Relaxed structures from a DFT study of these cases:
- H2 adsorbed on amorphous SiO2 with 4.1 OH per nm², carrying the product of O-H* + Ru(cymene)(chd) → O-Ru(cymene)(chd·H)*
- the reaction Ru(cymene)(chd·H)* + H2 → RuH(cymene)(chd·H)* + H* (with that H on an atom that held the fragment) on amorphous SiO2 with 4.1 OH per nm², carrying the product of O-H* + Ru(cymene)(chd) → O-Ru(cymene)(chd·H)*
- the reaction Ru(cymene)(chd·H)* + H2 → Ru(chd·H)(H2)* + cymene (with further changes of bonds) on amorphous SiO2 with 4.1 OH per nm², carrying the product of O-H* + Ru(cymene)(chd) → O-Ru(cymene)(chd·H)*
- the reaction Ru(cymene)(chd·H)* + H2 → RuH(cymene)* + chd·H2 on amorphous SiO2 with 4.1 OH per nm², carrying the product of O-H* + Ru(cymene)(chd) → O-Ru(cymene)(chd·H)*

They can include metastable forms and reference structures, such as a clean host or a free molecule. Learned potentials proposed many of the starting structures, and made any amorphous part.

A slab (C16H36O60RuSi29), relaxed in r2SCAN+rVV10 with the first 34 atoms held:
142
Lattice="12.0481 0 0 -0.1842 12.0409 0 0 0 30" pbc="T T F"
H 6.495 8.504 6
H 1.397 2.37 6.221
H 5.891 4.253 6.189
H 11.44 11.547 6.236
O 0.269 11.59 6.618
O 0.771 2.226 6.933
O 8.161 3.645 7.092
H 10.634 4.226 7.212
Si 6.606 3.958 7.436
Si 6.571 8.685 7.449
Si 0.771 0.764 7.654
O 7.192 10.182 7.744
H 2.94 4.14 7.884
Si 9.444 3.98 8.027
O 5.941 2.668 8.148
O 7.549 7.546 8.092
O 5.076 8.57 8.086
O 2.237 0.405 8.21
O 6.488 5.182 8.481
O 9.145 0.083 8.704
O 11.695 0.874 8.784
O 9.067 5.368 8.81
O 3.884 10.753 8.875
O 9.703 2.679 8.951
Si 7.654 6.183 8.968
Si 7.948 10.878 9
Si 3.326 0.06 9.346
Si 10.2 1.178 9.301
Si 4.285 9.267 9.312
O 8.806 9.659 9.647
O 2.968 8.441 9.835
O 6.863 11.426 10.101
O 5.329 9.28 10.562
O 2.308 11.819 10.685
Si 3.023 4.287 9.323
O 3.025 5.883 9.446
O 4.47 1.162 9.66
Si 5.367 2.511 9.666
O 4.389 3.744 9.993
O 1.812 3.557 10.121
O 7.326 6.42 10.535
Si 2.843 7.013 10.554
O 6.537 2.611 10.793
O 10.359 1.111 10.904
O 1.378 6.76 11.215
Si 9.191 9.483 11.22
O 11.74 3.295 11.541
O 10.662 10.03 11.537
Si 1.309 3.305 11.641
O 4.122 7.023 11.569
O 9.008 7.967 11.707
Si 7.1 11.496 11.707
O 9.035 3.192 11.767
Si 10.453 2.389 11.907
Si 4.967 8.384 11.905
O 7.969 0.862 12.045
Si 7.608 2.436 12
Si 7.676 7.075 11.965
Si 2.006 0.27 12.144
O 8.155 10.352 12.107
O 1.939 1.908 12.223
O 0.338 11.767 12.417
O 6.406 7.962 12.496
O 1.763 4.576 12.581
Si 1.18 6.111 12.695
O 5.855 11.336 12.728
O 3.994 9.248 12.858
Si 11.384 10.597 12.869
O 8.011 6.039 13.147
O 2.775 11.614 13.262
O 10.717 1.872 13.404
O 11.779 6.036 13.389
O 7.086 2.774 13.492
O 0.125 9.322 13.47
O 1.966 7.235 13.596
O 10.324 11.286 13.913
Si 3.37 10.261 13.951
Si 1.143 8.433 14.366
Si 5.944 11.285 14.379
Si 10.282 0.766 14.496
H 8.011 10.426 14.52
H 1.948 3.36 14.672
Si 8.399 6.363 14.704
O 8.735 1.062 14.85
O 9.859 7.063 14.784
O 6.207 0.74 14.95
Si 7.327 1.902 14.867
O 2.271 9.483 14.864
O 7.124 10.279 14.871
O 4.562 10.68 14.945
Si 11.331 6.385 14.959
H 2.321 5.763 15.148
H 7.124 8.183 15.162
O 7.275 7.265 15.423
H 1.782 1.028 15.454
O 8.545 4.953 15.505
O 0.268 7.627 15.464
H 4.293 7.068 15.637
C 2.169 3.668 15.684
O 11.234 0.882 15.797
H 9.48 4.819 15.79
O 11.311 5.112 15.908
H 7.556 3.717 16.045
C 2.38 5.054 15.961
H 11.405 1.763 16.155
O 7.14 2.835 16.151
H 3.293 0.881 16.36
C 2.261 1.242 16.408
C 2.281 2.707 16.694
C 4.357 7.305 16.7
H 9.79 3.294 16.787
H 4.604 8.365 16.793
H 2.247 7.584 16.957
H 5.183 6.726 17.116
H 1.743 0.681 17.186
C 2.687 5.545 17.237
Ru 0.724 4.326 17.331
C 3.043 7.001 17.429
H 10.138 6.211 17.569
C 9.867 3.24 17.874
H -0.05 8.511 17.935
C 2.421 3.201 18.019
H 8.295 4.714 18.121
H 9.284 2.356 18.15
C 11.301 3.032 18.305
C 2.605 4.591 18.291
H 11.625 1.997 18.404
C 10.182 5.701 18.532
C 9.267 4.473 18.554
H 0.001 8.851 18.595
H 2.4 2.499 18.846
C 11.6 5.33 18.908
C 3.129 7.42 18.891
H 3.325 8.49 18.952
C 11.894 3.97 19.2
H 2.719 4.908 19.32
H 9.823 6.427 19.27
H 0.117 6.086 19.445
H 3.947 6.906 19.403
H 2.201 7.219 19.429
H 9.095 4.207 19.603
H 0.577 3.679 19.946

A slab (C16H36O60RuSi29), relaxed in r2SCAN+rVV10 with the first 34 atoms held:
142
Lattice="12.0481 0 0 -0.1842 12.0409 0 0 0 30" pbc="T T F"
H 6.495 8.504 6
H 1.397 2.37 6.221
H 5.891 4.253 6.189
H 11.44 11.547 6.236
O 0.269 11.59 6.618
O 0.771 2.226 6.933
O 8.161 3.645 7.092
H 10.634 4.226 7.212
Si 6.606 3.958 7.436
Si 6.571 8.685 7.449
Si 0.771 0.764 7.654
O 7.192 10.182 7.744
H 2.94 4.14 7.884
Si 9.444 3.98 8.027
O 5.941 2.668 8.148
O 7.549 7.546 8.092
O 5.076 8.57 8.086
O 2.237 0.405 8.21
O 6.488 5.182 8.481
O 9.145 0.083 8.704
O 11.695 0.874 8.784
O 9.067 5.368 8.81
O 3.884 10.753 8.875
O 9.703 2.679 8.951
Si 7.654 6.183 8.968
Si 7.948 10.878 9
Si 3.326 0.06 9.346
Si 10.2 1.178 9.301
Si 4.285 9.267 9.312
O 8.806 9.659 9.647
O 2.968 8.441 9.835
O 6.863 11.426 10.101
O 5.329 9.28 10.562
O 2.308 11.819 10.685
Si 3.023 4.288 9.323
O 3.029 5.884 9.443
O 4.47 1.162 9.66
Si 5.366 2.511 9.666
O 4.388 3.743 9.993
O 1.811 3.562 10.124
O 7.324 6.421 10.534
Si 2.845 7.012 10.552
O 6.535 2.61 10.794
O 10.357 1.111 10.904
O 1.378 6.758 11.209
Si 9.192 9.482 11.22
O 11.736 3.296 11.539
O 10.664 10.028 11.536
Si 1.306 3.308 11.642
O 4.121 7.022 11.57
O 9.008 7.966 11.706
Si 7.101 11.492 11.708
O 9.032 3.191 11.766
Si 10.45 2.39 11.906
Si 4.966 8.385 11.905
O 7.967 0.86 12.046
Si 7.605 2.434 12.001
Si 7.675 7.076 11.964
Si 2.004 0.27 12.143
O 8.157 10.351 12.105
O 1.935 1.908 12.222
O 0.338 11.764 12.416
O 6.405 7.962 12.496
O 1.755 4.576 12.587
Si 1.174 6.113 12.69
O 5.856 11.329 12.731
O 3.988 9.248 12.853
Si 11.383 10.596 12.868
O 8.01 6.036 13.142
O 2.774 11.617 13.263
O 10.713 1.875 13.404
O 11.768 6.048 13.374
O 7.085 2.77 13.494
O 0.118 9.32 13.476
O 1.961 7.234 13.595
Si 3.366 10.261 13.948
O 10.323 11.289 13.909
Si 1.138 8.429 14.37
Si 5.943 11.278 14.382
Si 10.281 0.766 14.495
H 8.019 10.441 14.594
H 1.945 3.217 14.685
Si 8.396 6.349 14.701
O 9.852 7.058 14.788
O 8.733 1.057 14.852
Si 7.325 1.897 14.868
Si 11.329 6.383 14.949
O 2.266 9.483 14.861
O 7.116 10.269 14.884
O 4.559 10.673 14.944
O 6.206 0.734 14.951
H 2.421 5.63 15.03
H 7.122 8.163 15.18
O 7.261 7.238 15.424
O 8.551 4.934 15.49
O 0.264 7.619 15.464
H 1.753 0.934 15.587
C 2.17 3.576 15.681
O 11.233 0.887 15.797
H 9.488 4.801 15.768
C 2.434 4.965 15.881
O 11.316 5.098 15.882
H 7.558 3.707 16.05
H 11.407 1.77 16.146
O 7.138 2.827 16.155
H 3.112 7.404 16.285
H 9.869 9.318 16.314
H 3.253 0.811 16.514
C 2.226 1.191 16.532
C 2.27 2.668 16.741
H 9.577 9.852 16.743
H 9.792 3.29 16.789
H 5.287 6.415 16.99
C 2.734 5.516 17.128
H 1.693 0.679 17.334
Ru 0.728 4.327 17.301
C 3.185 6.945 17.275
H 10.139 6.227 17.527
C 4.661 6.968 17.69
H 5.025 7.997 17.719
C 9.877 3.256 17.876
H 1.282 7.76 17.928
C 2.419 3.226 18.039
H 8.303 4.731 18.107
H 9.297 2.375 18.171
C 2.6 4.629 18.238
C 2.326 7.759 18.24
C 11.314 3.057 18.3
H 2.683 8.79 18.268
H 11.641 2.024 18.414
C 9.278 4.499 18.539
C 10.191 5.727 18.496
H 4.788 6.535 18.686
H 2.392 2.566 18.899
C 11.612 5.364 18.866
C 11.909 4.011 19.179
H 2.716 5.004 19.25
H 9.834 6.461 19.227
H 2.388 7.362 19.257
H 0.134 6.128 19.387
H 9.111 4.248 19.592
H 0.594 3.734 19.93

A slab (C16H34O60RuSi29), relaxed in r2SCAN+rVV10 with the first 34 atoms held:
140
Lattice="12.0481 0 0 -0.1842 12.0409 0 0 0 30" pbc="T T F"
H 6.495 8.504 6
H 1.397 2.37 6.221
H 5.891 4.253 6.189
H 11.44 11.547 6.236
O 0.269 11.59 6.618
O 0.771 2.226 6.933
O 8.161 3.645 7.092
H 10.634 4.226 7.212
Si 6.606 3.958 7.436
Si 6.571 8.685 7.449
Si 0.771 0.764 7.654
O 7.192 10.182 7.744
H 2.94 4.14 7.884
Si 9.444 3.98 8.027
O 5.941 2.668 8.148
O 7.549 7.546 8.092
O 5.076 8.57 8.086
O 2.237 0.405 8.21
O 6.488 5.182 8.481
O 9.145 0.083 8.704
O 11.695 0.874 8.784
O 9.067 5.368 8.81
O 3.884 10.753 8.875
O 9.703 2.679 8.951
Si 7.654 6.183 8.968
Si 7.948 10.878 9
Si 3.326 0.06 9.346
Si 10.2 1.178 9.301
Si 4.285 9.267 9.312
O 8.806 9.659 9.647
O 2.968 8.441 9.835
O 6.863 11.426 10.101
O 5.329 9.28 10.562
O 2.308 11.819 10.685
Si 3.023 4.288 9.323
O 3.029 5.884 9.443
O 4.47 1.162 9.66
Si 5.367 2.511 9.666
O 4.388 3.743 9.993
O 1.812 3.561 10.124
O 7.325 6.42 10.534
Si 2.844 7.012 10.553
O 6.536 2.609 10.794
O 10.357 1.111 10.904
O 1.378 6.758 11.21
Si 9.192 9.482 11.22
O 11.737 3.295 11.538
O 10.664 10.028 11.538
Si 1.306 3.307 11.642
O 4.122 7.022 11.569
O 9.008 7.967 11.707
Si 7.1 11.495 11.707
O 9.033 3.191 11.767
Si 10.451 2.389 11.906
Si 4.967 8.384 11.905
O 7.968 0.861 12.047
Si 7.606 2.435 12.002
Si 7.676 7.075 11.965
Si 2.005 0.27 12.144
O 8.156 10.352 12.106
O 1.935 1.908 12.222
O 0.339 11.764 12.418
O 6.406 7.962 12.496
O 1.755 4.576 12.586
Si 1.175 6.113 12.691
O 5.854 11.333 12.728
O 3.99 9.248 12.854
Si 11.383 10.595 12.871
O 8.012 6.037 13.144
O 2.775 11.616 13.263
O 10.716 1.872 13.402
O 11.769 6.048 13.377
O 7.083 2.771 13.494
O 0.121 9.32 13.477
O 1.963 7.234 13.594
Si 3.368 10.26 13.949
O 10.322 11.286 13.912
Si 1.141 8.428 14.371
Si 5.944 11.279 14.378
Si 10.281 0.766 14.495
H 8.01 10.417 14.511
H 1.945 3.209 14.681
Si 8.398 6.354 14.703
O 9.855 7.057 14.792
O 8.735 1.063 14.851
Si 7.325 1.898 14.868
O 2.269 9.483 14.862
O 7.126 10.272 14.869
O 4.563 10.673 14.944
O 6.208 0.733 14.95
H 2.424 5.622 15.024
Si 11.332 6.383 14.953
H 7.116 8.167 15.164
O 7.262 7.247 15.421
O 8.544 4.941 15.499
O 0.269 7.619 15.466
H 1.744 0.924 15.592
C 2.172 3.568 15.675
O 11.236 0.883 15.795
H 9.479 4.805 15.778
C 2.439 4.957 15.875
O 11.322 5.099 15.886
H 11.411 1.765 16.148
H 7.553 3.71 16.05
O 7.135 2.828 16.155
H 3.12 7.396 16.276
H 3.261 0.808 16.493
C 2.233 1.183 16.529
C 2.275 2.661 16.736
H 9.8 3.294 16.787
H 5.296 6.398 16.972
C 2.744 5.508 17.121
H 1.716 0.671 17.341
Ru 0.738 4.321 17.299
C 3.197 6.936 17.266
H 10.154 6.224 17.537
C 4.675 6.955 17.673
H 5.043 7.982 17.698
C 9.885 3.254 17.874
H 1.299 7.755 17.926
C 2.431 3.219 18.033
H 8.315 4.732 18.116
H 9.304 2.373 18.165
C 2.614 4.622 18.231
C 2.345 7.75 18.235
C 11.323 3.051 18.296
H 2.705 8.78 18.265
H 11.647 2.017 18.405
C 9.29 4.495 18.544
C 10.206 5.722 18.504
H 4.806 6.524 18.67
H 2.406 2.559 18.894
C 11.626 5.355 18.871
C 11.922 4 19.177
H 2.735 4.997 19.242
H 9.851 6.453 19.239
H 2.408 7.351 19.251
H 0.15 6.115 19.395
H 9.125 4.24 19.597
H 0.606 3.718 19.926

A slab (C6H22O60RuSi29), relaxed in r2SCAN+rVV10 with the first 34 atoms held:
118
Lattice="12.0481 0 0 -0.1842 12.0409 0 0 0 30" pbc="T T F"
H 6.495 8.504 6
H 1.397 2.37 6.221
H 5.891 4.253 6.189
H 11.44 11.547 6.236
O 0.269 11.59 6.618
O 0.771 2.226 6.933
O 8.161 3.645 7.092
H 10.634 4.226 7.212
Si 6.606 3.958 7.436
Si 6.571 8.685 7.449
Si 0.771 0.764 7.654
O 7.192 10.182 7.744
H 2.94 4.14 7.884
Si 9.444 3.98 8.027
O 5.941 2.668 8.148
O 7.549 7.546 8.092
O 5.076 8.57 8.086
O 2.237 0.405 8.21
O 6.488 5.182 8.481
O 9.145 0.083 8.704
O 11.695 0.874 8.784
O 9.067 5.368 8.81
O 3.884 10.753 8.875
O 9.703 2.679 8.951
Si 7.654 6.183 8.968
Si 7.948 10.878 9
Si 3.326 0.06 9.346
Si 10.2 1.178 9.301
Si 4.285 9.267 9.312
O 8.806 9.659 9.647
O 2.968 8.441 9.835
O 6.863 11.426 10.101
O 5.329 9.28 10.562
O 2.308 11.819 10.685
Si 3.017 4.296 9.331
O 3.017 5.892 9.462
O 4.472 1.163 9.661
Si 5.367 2.514 9.67
O 4.387 3.746 9.989
O 1.81 3.594 10.159
O 7.313 6.42 10.533
Si 2.853 7.02 10.575
O 6.532 2.617 10.81
O 10.353 1.096 10.902
Si 9.196 9.464 11.211
O 1.414 6.788 11.285
O 10.687 9.982 11.479
O 11.731 3.277 11.551
O 4.138 7.032 11.58
Si 1.299 3.315 11.674
O 8.998 7.953 11.708
Si 7.112 11.49 11.704
O 9.047 3.179 11.783
Si 10.458 2.362 11.916
Si 4.964 8.402 11.912
O 7.978 0.858 12.032
Si 7.615 2.43 12.008
Si 7.653 7.077 11.964
Si 2.007 0.285 12.138
O 8.181 10.356 12.105
O 1.949 1.916 12.22
O 0.328 11.788 12.358
O 6.41 7.999 12.495
O 1.689 4.573 12.65
O 5.872 11.336 12.733
Si 1.172 6.122 12.751
Si 11.44 10.559 12.784
O 3.976 9.263 12.854
O 7.933 6.037 13.16
O 11.706 6.176 13.33
O 0.267 9.316 13.325
O 2.754 11.622 13.269
O 10.736 1.814 13.404
O 7.132 2.743 13.521
O 1.972 7.163 13.729
O 10.371 11.187 13.86
Si 3.369 10.28 13.956
Si 10.319 0.664 14.448
Si 1.177 8.45 14.357
H 7.975 10.313 14.399
Si 5.957 11.277 14.384
Si 8.276 6.438 14.714
O 9.704 7.229 14.698
O 8.775 0.94 14.816
Si 11.191 6.599 14.843
Si 7.408 1.847 14.873
O 2.284 9.498 14.886
O 7.126 10.242 14.853
O 4.566 10.697 14.941
O 6.256 0.72 14.981
H 6.997 8.246 15.163
O 7.122 7.317 15.404
O 0.134 7.796 15.414
O 8.477 5.078 15.589
O 11.275 0.841 15.752
H 9.434 4.939 15.786
O 11.169 5.321 15.799
H 7.648 3.707 16.021
O 7.359 2.779 16.171
H 11.442 0.048 16.265
H 9.822 2.885 16.981
H 0.126 2.433 17.462
H 0.231 6.647 17.582
Ru 11.549 5.082 17.786
C 10.227 3.255 17.917
C 11.574 2.99 18.173
H 10.253 5.755 18.272
H 0.213 6.469 18.442
H 8.428 4.15 18.602
C 9.235 3.537 19.009
H 8.766 2.589 19.299
C 0.147 3.721 19.255
H 1.21 3.65 19.447
C 11.33 4.615 19.924
C 9.898 4.222 20.216
H 9.333 5.11 20.506
H 11.781 5.297 20.637
H 9.897 3.56 21.09

A molecule (C10H14), relaxed in r2SCAN+rVV10:
24
C10H14
C 1.779 1.866 1.322
C 0.661 1.886 0.277
C -0.512 2.746 0.756
C 0.211 0.489 -0.084
C -0.331 -0.369 0.873
C -0.747 -1.649 0.534
C -0.638 -2.122 -0.773
C -1.066 -3.513 -1.138
C -0.099 -1.264 -1.73
C 0.318 0.017 -1.391
H 1.425 1.439 2.262
H 2.131 2.879 1.528
H 2.626 1.269 0.981
H 1.061 2.341 -0.635
H -0.944 2.337 1.671
H -0.181 3.765 0.969
H -1.301 2.79 0.004
H -0.434 -0.035 1.9
H -1.168 -2.294 1.298
H -0.2 -4.167 -1.274
H -1.626 -3.523 -2.074
H -1.692 -3.952 -0.362
H -0.005 -1.603 -2.757
H 0.732 0.665 -2.156

A slab (C16H34O60RuSi29), relaxed in r2SCAN+rVV10 with the first 34 atoms held:
140
Lattice="12.0481 0 0 -0.1842 12.0409 0 0 0 30" pbc="T T F"
H 6.495 8.504 6
H 1.397 2.37 6.221
H 5.891 4.253 6.189
H 11.44 11.547 6.236
O 0.269 11.59 6.618
O 0.771 2.226 6.933
O 8.161 3.645 7.092
H 10.634 4.226 7.212
Si 6.606 3.958 7.436
Si 6.571 8.685 7.449
Si 0.771 0.764 7.654
O 7.192 10.182 7.744
H 2.94 4.14 7.884
Si 9.444 3.98 8.027
O 5.941 2.668 8.148
O 7.549 7.546 8.092
O 5.076 8.57 8.086
O 2.237 0.405 8.21
O 6.488 5.182 8.481
O 9.145 0.083 8.704
O 11.695 0.874 8.784
O 9.067 5.368 8.81
O 3.884 10.753 8.875
O 9.703 2.679 8.951
Si 7.654 6.183 8.968
Si 7.948 10.878 9
Si 3.326 0.06 9.346
Si 10.2 1.178 9.301
Si 4.285 9.267 9.312
O 8.806 9.659 9.647
O 2.968 8.441 9.835
O 6.863 11.426 10.101
O 5.329 9.28 10.562
O 2.308 11.819 10.685
Si 3.023 4.287 9.323
O 3.026 5.884 9.446
O 4.47 1.162 9.66
Si 5.367 2.511 9.666
O 4.389 3.744 9.993
O 1.813 3.558 10.122
O 7.325 6.421 10.534
Si 2.843 7.013 10.554
O 6.537 2.609 10.793
O 10.358 1.111 10.904
O 1.378 6.76 11.214
Si 9.191 9.482 11.22
O 11.739 3.295 11.54
O 10.662 10.03 11.536
Si 1.309 3.306 11.642
O 4.121 7.023 11.57
O 9.008 7.966 11.708
Si 7.1 11.495 11.707
O 9.035 3.191 11.767
Si 10.453 2.389 11.907
Si 4.967 8.385 11.906
O 7.97 0.861 12.046
Si 7.608 2.435 12
Si 7.675 7.074 11.965
Si 2.005 0.27 12.143
O 8.155 10.352 12.107
O 1.938 1.908 12.223
O 0.337 11.768 12.415
O 6.406 7.961 12.497
O 1.761 4.576 12.584
Si 1.179 6.111 12.695
O 5.854 11.336 12.728
O 3.993 9.248 12.858
Si 11.383 10.597 12.867
O 8.011 6.035 13.143
O 2.773 11.614 13.262
O 10.718 1.872 13.403
O 11.777 6.039 13.389
O 7.085 2.772 13.492
O 0.125 9.323 13.468
O 1.965 7.235 13.597
O 10.322 11.286 13.91
Si 3.369 10.261 13.951
Si 1.141 8.433 14.366
Si 5.944 11.283 14.378
Si 10.283 0.765 14.495
H 8.006 10.412 14.508
H 1.955 3.358 14.678
Si 8.401 6.349 14.702
O 9.855 7.062 14.783
O 8.737 1.066 14.852
Si 7.328 1.901 14.868
O 2.27 9.484 14.864
O 7.122 10.274 14.87
O 4.56 10.682 14.945
O 6.209 0.737 14.95
Si 11.329 6.388 14.959
H 2.324 5.763 15.147
H 7.113 8.154 15.169
O 7.27 7.236 15.429
H 1.793 1.029 15.467
O 8.561 4.934 15.491
O 0.265 7.629 15.464
H 4.3 7.065 15.646
C 2.172 3.67 15.69
O 11.239 0.878 15.795
H 9.499 4.809 15.775
O 11.31 5.113 15.906
H 7.561 3.711 16.048
C 2.379 5.057 15.963
H 11.409 1.758 16.155
O 7.136 2.833 16.153
H 3.297 0.885 16.384
C 2.265 1.247 16.423
C 2.283 2.712 16.703
C 4.352 7.311 16.709
H 9.79 3.28 16.781
H 4.596 8.372 16.795
H 2.239 7.587 16.94
H 5.175 6.736 17.137
H 1.741 0.689 17.2
C 2.679 5.553 17.238
Ru 0.719 4.328 17.332
C 3.031 7.01 17.425
H 10.122 6.197 17.561
C 9.866 3.227 17.868
C 2.417 3.211 18.027
H 9.287 2.339 18.143
H 8.285 4.692 18.111
C 11.3 3.028 18.302
C 2.594 4.603 18.295
H 11.631 1.995 18.402
C 9.257 4.456 18.546
C 10.166 5.689 18.525
H 2.393 2.511 18.856
C 11.585 5.326 18.903
C 3.099 7.439 18.885
H 3.298 8.51 18.94
C 11.886 3.969 19.198
H 2.702 4.923 19.324
H 9.8 6.413 19.262
H 0.096 6.086 19.443
H 3.909 6.929 19.412
H 2.164 7.244 19.413
H 9.084 4.19 19.594
H 0.569 3.683 19.947

A slab (C10H26O60RuSi29), relaxed in r2SCAN+rVV10 with the first 34 atoms held:
126
Lattice="12.0481 0 0 -0.1842 12.0409 0 0 0 30" pbc="T T F"
H 6.495 8.504 6
H 1.397 2.37 6.221
H 5.891 4.253 6.189
H 11.44 11.547 6.236
O 0.269 11.59 6.618
O 0.771 2.226 6.933
O 8.161 3.645 7.092
H 10.634 4.226 7.212
Si 6.606 3.958 7.436
Si 6.571 8.685 7.449
Si 0.771 0.764 7.654
O 7.192 10.182 7.744
H 2.94 4.14 7.884
Si 9.444 3.98 8.027
O 5.941 2.668 8.148
O 7.549 7.546 8.092
O 5.076 8.57 8.086
O 2.237 0.405 8.21
O 6.488 5.182 8.481
O 9.145 0.083 8.704
O 11.695 0.874 8.784
O 9.067 5.368 8.81
O 3.884 10.753 8.875
O 9.703 2.679 8.951
Si 7.654 6.183 8.968
Si 7.948 10.878 9
Si 3.326 0.06 9.346
Si 10.2 1.178 9.301
Si 4.285 9.267 9.312
O 8.806 9.659 9.647
O 2.968 8.441 9.835
O 6.863 11.426 10.101
O 5.329 9.28 10.562
O 2.308 11.819 10.685
Si 3.021 4.294 9.327
O 3.04 5.891 9.445
O 4.472 1.161 9.661
Si 5.368 2.511 9.669
O 4.383 3.739 9.993
O 1.805 3.599 10.15
O 7.322 6.421 10.535
Si 2.859 7.014 10.558
O 6.531 2.619 10.804
O 10.352 1.101 10.903
O 1.405 6.769 11.234
Si 9.193 9.473 11.216
O 10.675 10.011 11.493
O 11.728 3.278 11.553
O 4.133 7.026 11.576
Si 1.294 3.317 11.662
O 9.004 7.959 11.715
Si 7.105 11.49 11.707
O 9.037 3.183 11.779
Si 10.447 2.366 11.921
Si 4.969 8.395 11.909
O 7.967 0.86 12.033
Si 7.606 2.432 12.009
Si 7.668 7.071 11.97
Si 2.003 0.285 12.136
O 8.167 10.352 12.104
O 1.954 1.924 12.224
O 0.325 11.802 12.373
O 6.408 7.975 12.5
O 1.702 4.579 12.636
Si 1.166 6.13 12.709
O 5.864 11.329 12.734
O 3.981 9.257 12.85
Si 11.41 10.592 12.808
O 7.97 6.023 13.153
O 11.711 6.167 13.3
O 2.759 11.626 13.264
O 10.715 1.835 13.412
O 0.224 9.338 13.352
O 7.1 2.756 13.511
O 1.966 7.197 13.661
Si 3.369 10.276 13.947
O 10.342 11.23 13.867
Si 1.159 8.46 14.34
Si 5.95 11.279 14.387
Si 10.289 0.697 14.483
H 2.518 2.945 14.637
H 8.007 10.401 14.557
Si 8.326 6.357 14.719
O 8.731 0.97 14.805
Si 11.246 6.541 14.845
O 9.749 7.147 14.751
Si 7.361 1.865 14.874
O 2.28 9.495 14.871
O 7.111 10.252 14.881
O 4.559 10.685 14.942
O 6.209 0.732 14.961
H 3.064 5.365 14.951
H 7.025 8.14 15.185
O 7.158 7.213 15.426
O 0.173 7.745 15.405
O 8.544 4.973 15.548
H 1.781 0.77 15.567
C 2.467 3.379 15.63
O 11.221 0.768 15.791
C 2.762 4.767 15.801
H 9.487 4.843 15.797
O 11.273 5.231 15.766
H 7.641 3.673 16.08
H 11.361 1.64 16.207
O 7.248 2.78 16.176
H 2.822 7.308 16.26
Ru 0.671 4.07 16.54
H 3.184 0.637 16.63
C 2.167 1.034 16.55
C 2.218 2.514 16.734
H 11.486 3.096 16.956
C 2.557 5.373 17.034
H 5.017 6.512 17.073
C 2.858 6.832 17.243
H 1.542 0.551 17.3
C 4.298 6.96 17.76
H 0.842 7.36 17.884
H 4.555 8.015 17.875
C 1.98 3.131 17.977
C 2.025 4.548 18.085
H 2.053 8.618 18.13
C 1.877 7.542 18.172
H 4.402 6.476 18.734
H 1.638 2.539 18.816
H 1.716 5.007 19.016
H 2.017 7.232 19.21
